{"compound": "HgScBr3", "space_group": "P-3", "method": "r2SCAN+rVV10", "theoretical band gap [eV]": 0.3}
{"compound": "Rb4NaYO4", "space_group": "P21212", "method": "r²SCAN", "theoretical density [g/cc]": 3.91, "cohesive energy E_c [eV atom⁻¹]": 3.80}
{"compound": "tetragonal Mg1 Mn1 Rh1 Sn1", "space_group": "#119", "method": "r²SCAN", "E_f [eV atom⁻¹]": -0.4}
{"compound": "MgFeCo2", "space_group": "Fm-3m", "method": "r²SCAN", "volume [Å³/atom]": 12}
{"compound": "orthorhombic Cl1 In1", "space_group": "#63", "method": "r2SCAN+rVV10", "theoretical density [g/cc]": 4.44, "energy above the lowest-energy combination of other phases [meV atom⁻¹]": 7, "cohesive energy E_c [eV atom⁻¹]": 2.98, "expt.": "density 4.18 g/cm³ (red form); Cl1 In1 (P213): cohesive energy 2.95 eV per atom"}
{"compound": "cubic Co1 Si1 W1", "space_group": "#216", "method": "r2SCAN+rVV10", "theoretical band gap [eV]": 0.0}
{"compound": "orthorhombic P1 Ta1 Ti1", "space_group": "#62", "method": "PBE", "theoretical density [g/cc]": 9.25, "energy above the lowest-energy combination of other phases [meV atom⁻¹]": 5, "cohesive energy E_c [eV atom⁻¹]": 6.56, "Fermi-level density of states [per eV per atom]": 0.53}
{"compound": "Co3O4", "space_group": "Fd-3m", "method": "PBE", "net magnetic moment μ [μ_B/atom]": 0.0}
{"compound": "MoF3", "space_group": "R32", "method": "r2SCAN+U", "net magnetic moment μ [μ_B/atom]": 0.0}
{"compound": "LiCu2Sn", "space_group": "Pmmn", "method": "r²SCAN", "volume [Å³/atom]": 15}
{"compound": "HfPd2Cd", "space_group": "Fm-3m", "method": "r²SCAN", "E_f [eV atom⁻¹]": -0.6}
{"compound": "tetragonal Ba1 Ge3 Mg4", "space_group": "#123", "method": "r²SCAN", "net magnetic moment μ [μ_B/atom]": 0.0}
{"compound": "monoclinic Ba2 Co2 O5", "space_group": "#14", "method": "r2SCAN+U", "energy change from FM to the most stable non-FM ordering [meV per magnetic atom]": -202}
{"compound": "r-BS", "space_group": "R-3m", "method": "HSE06", "theoretical min. direct gap [eV]": 4.37}
{"compound": "trigonal F3 Hf1 O1 Rb1", "space_group": "#164", "method": "HSE06", "E_f [eV atom⁻¹]": -3.4}
{"compound": "monoclinic B3 La1 O6", "space_group": "#15", "method": "HSE06", "theoretical band gap [eV]": 7.3}
{"compound": "monoclinic Al1 Bi1 O5 Si1", "space_group": "#15", "method": "PBE", "net magnetic moment μ [μ_B/atom]": 0.0}
{"compound": "monoclinic Br1 In1 Te1", "space_group": "#14", "method": "r2SCAN+rVV10", "theoretical density [g/cc]": 5.14, "energy above the lowest-energy combination of other phases [meV atom⁻¹]": -10, "cohesive energy E_c [eV atom⁻¹]": 2.90}
{"compound": "ZrMnCoIr", "space_group": "F-43m", "method": "r²SCAN", "largest atomic magnetic moment [Bohr magnetons]": 3.87, "magnetic polarization J [T]": 0.98, "unsigned degree of spin polarisation at E_F [%]": 52, "energy change from FM to the most stable non-FM ordering [meV per magnetic atom]": 131}
{"compound": "monoclinic F6 Mo1 W1", "space_group": "#14", "method": "r²SCAN", "E_f [eV atom⁻¹]": -2.4}
{"compound": "perovskite RbCoF3", "system": "transition: Néel", "method": "PBE+U linear response", "paramagnetic Curie temperature θ_p from linear-response theory [K]": -162, "linear-response magnon bandwidth W [meV]": 28, "magnon velocity from linear response [km/s]": 10.0, "expt.": "Curie-Weiss temperature -180 K"}
{"compound": "monoclinic As1 Na1 S1 Se1", "space_group": "#9", "method": "HSE06", "theoretical band gap [eV]": 2.0}
{"compound": "rhombohedral As2 O8 Sr3", "space_group": "#166", "method": "r²SCAN", "net magnetic moment μ [μ_B/atom]": 0.0}
{"compound": "orthorhombic Ca1 H4 Na2", "space_group": "#65", "method": "r²SCAN", "theoretical density [g/cc]": 1.48, "energy above the lowest-energy combination of other phases [meV atom⁻¹]": 126}
{"compound": "orthorhombic Bi1 Lu1 Se3", "space_group": "#36", "method": "r2SCAN+rVV10", "E_f [eV atom⁻¹]": -1.2}
{"compound": "cubic Hf6 Pd1 Sb1", "space_group": "#200", "method": "r²SCAN", "E_f [eV atom⁻¹]": -0.3}
{"compound": "hexagonal Au2 Th1", "space_group": "#191", "method": "r2SCAN+rVV10", "shear modulus G [GPa]": 39, "Young's modulus of elasticity [GPa]": 105}
{"compound": "monoclinic Dy3 S3 Te2", "space_group": "#12", "method": "PBEsol, harmonic", "lowest zone-centre optic phonon wavenumber calculated with PBEsol (negative when imaginary) [cm⁻¹]": 41, "highest Γ-point phonon frequency without LO-TO splitting (PBEsol) [cm⁻¹]": 317, "PBEsol-calculated frequency of the lowest-lying cell-doubling phonon (negative for an unstable mode) [cm⁻¹]": 30, "most negative imaginary-mode wavenumber calculated with the PBEsol functional (0 if none) [cm⁻¹]": 0, "upper edge of the PBEsol phonon spectrum [cm⁻¹]": 326, "average phonon frequency (PBEsol) [cm⁻¹]": 152}
{"compound": "hexagonal Dy1 Ga1 Pt2", "space_group": "#194", "method": "PBE", "theoretical density [g/cc]": 13.61, "energy above the lowest-energy combination of other phases [meV atom⁻¹]": -9, "Fermi-level density of states [per eV per atom]": 0.48}
{"compound": "half-Heusler LiMgSb", "space_group": "F-43m", "method": "rev-vdW-DF2", "volume [Å³/atom]": 24}
{"compound": "hexagonal F6 I1 Rb1", "space_group": "#186", "method": "PBE", "net magnetic moment μ [μ_B/atom]": 0.0}
{"compound": "hexagonal F3 La1", "space_group": "#194", "system": "NSP calculation", "method": "r²SCAN", "E_f [eV atom⁻¹]": -4.5, "expt.": "F3 La1 (P-3c1): formation enthalpy -1700 kJ/mol"}